Computed values

crystal & space group & case & functional & min. optical phonon freq. at Γ (imag. as negative) [cm-1] \\
\hline
CuAgCl$_2$ & #156 & 6 GPa & PBE+D4 & 45.02 \\
HgCdS$_2$ & #156 & - & PBE+D3(BJ) & 26.78 \\
rhombohedral tungsten disulfide & - & 1.5 GPa & LDA & 303.7 \\
Li2PbMgP2O8 & P-3 & - & SevenNet-0 (machine-learned potential) & -38.45 \\